First-principles data

Crystal & System & Method & Remark & Result \\
\hline
InGaZnO4 (amorphous, quench rate = 270 K/ps) & O atom (bonded to 2 Ga and 1 Zn; 3.45 Å from the defect) at an O vacancy holding one H (charge +1; as H on metal; the missing O was bonded to 2 In and 1 Zn; nearest metals Zn at 1.9 Å, In at 2.1 Å, In at 2.3 Å, Ga at 3.2 Å and Ga at 3.3 Å) & r²SCAN & such values missed their lab check; a learned potential made the glass & oxygen-17 quadrupolar coupling C_Q 5.58 MHz; quadrupolar asymmetry 0.33 \\
aluminum (110) surface, bare before adsorption, with 4.4 × 10¹⁴ F atoms/cm² adsorbed & removal of one surface atom as AlF3(g), 0.90 nm² surface cell & rev-vdW-DF2//r²SCAN+rVV10 & not checked against measurements; a rebuilt layer, which a real surface needn't reach; an upper bound & energy required for removal at the least strongly held site found, any ligands being taken from the surface 1.99 eV \\
substitutional Si on an Ga site with added H near the amorphous HfO2/amorphous InGa3Zn2O8 interface & 3.0 Å from interface 1 on the amorphous InGa3Zn2O8 side & r²SCAN & one site in one model; not checked against measurements & energy of reaction for passivation, atoms referenced to H2 molecules, Fermi energy at midgap of a-InGa3Zn2O8 (negative = exothermic) -1.75 eV \\
polar orthorhombic (Pca21) Hf0.5Zr0.5O2 with Y on 6.25% of the cation sites, compensating vacancies on 1.56% of the O sites and uncompensated vacancies on 1.56% of the O sites & stress-free, one quasi-random Hf15Zr15Y2O62 cell, uniform polarization reversal with oxygen crossing the cation planes, through Pbcm & HSE06 on r²SCAN+rVV10 geometries & not checked against measurements & polarisation switching barrier 185.4 meV per formula unit \\
Si(100)-(2×1), with one H on each dimer atom & etch step H2O2(g) → H2O (near the surface, with no covalent bond to it) + O (on its neighbour Si and the site's own Si), with the surface's Si-Si (the named bond) parted (the first reaction of H2O2 near the Si-Si back bond of (*Si)2Si(OH)2; once the site has reacted with 1 H2O), 1.18 nm² cell & HSE06-D3(BJ)//r²SCAN+rVV10 with a CCSD(T) cluster correction & not checked against measurements & adsorption energy E_ads prior to reaction, with negative values for exothermic adsorption -0.54 eV; product energy with respect to the separated reactants -5.91 eV \\
an isolated pair of neutral Mo and Cd atoms & lowest electronic state found, relative to the separate atoms & scalar-relativistic Hartree-Fock & not checked against measurements & pair potential V(r) at r = 2.4 Å 1.489 eV; pair potential V(r) at r = 2.6 Å 0.713 eV; pair potential V(r) at r = 2.8 Å 0.332 eV \\
the gas-phase dissociative ionization e⁻ + MnCpF → MnCp + F⁺ + 2 e⁻ & - & PBE0-D3(BJ)//ωB97X-D3(BJ) & not checked against measurements & 0 K thermochemical threshold energy 22.75 eV \\
reaction Ge(O)H2(g) + e⁻ → Ge(O)H⁻(g) + H(g) & - & CCSD(T)//ωB97X-D3(BJ) & not checked against measurements & 0 K thermochemical threshold energy 0.77 eV \\